Calculations on an antimony-for-tellurium substitution in magnesium ditelluride [Pnnm] (1 in every 32 substituted) with PBEsol yield a calculated widest gap near the Fermi level of 0.344 eV and a calculated gap between filled and empty levels of 0.000 eV.
With MACE-MPA-0 (machine-learned potential), we obtain for Te4Tl4Zr [C2/m] (remark: doubtful: it relaxed to a cell whose proportions differ from the given one's by over 8%) a volume of 36.4 Å³/atom.
Calculations on As3Ga3InP(010) surface [P1] (6.0-Å-thick slab) with optPBE-vdW yield an ionization potential of 5.24 eV.
Calculations on Al8Mo3(100) surface [C2/m] (13.5-Å-thick slab) with HSE06 (remark: doubtful: it includes the strain energy of another functional's geometry) yield a surface energy of 2.57 J/m2.
Calculations on rubidium nickel tribromide(10-10) surface [P63/mmc] (12.5-Å-thick slab) with PBEsol (remark: not the ground state) yield an ionization potential of 4.64 eV.
Calculations on a mercury-for-zinc substitution in Cd2O6WZn [P21/c] (1 in every 4 substituted) with WC (remark: doubtful: it includes the strain energy of another functional's geometry) yield a substitution energy of 2.85 eV.
With HSE06, we obtain for a neutral S vacancy (next to 3 Ag and 1 Nb) in Ag6TaNbS8 [P-4m2] (32-atom cell, from the pure elements) (remark: doubtful: it includes the strain energy of another functional's geometry) a formation energy of 2.49 eV.
Calculations on CdO3Zn2 [I4/mmm] with MACE-MPA-0 (machine-learned potential) yield a formation energy of -1.27 eV/atom.
Calculations on HfS6SnV [Cm] with PET-OMat-S+D3(BJ) (machine-learned potential) yield a bulk modulus of 41 GPa.
With MS1, we obtain for a neutral vacancy on the mercury sublattice (5-fold site) in terlinguaite (ClHg2O) (32-atom cell, chemical potentials of the pure elements) (remark: doubtful: it includes the strain energy of another functional's geometry) a formation energy of 2.35 eV.
With BLYP, we obtain for the (11-20) surface of CdCo2F6 [P-31m] (10.3 Å film) (remark: doubtful: it includes the strain energy of another functional's geometry) a surface energy of 0.46 J/m2.
Calculations on InNi4Sn6(001) surface [I-42m] (14.1-Å-thick slab) with HSE06 yield a density of states within about 0.2 eV of the Fermi level of 0.326 states/eV per atom.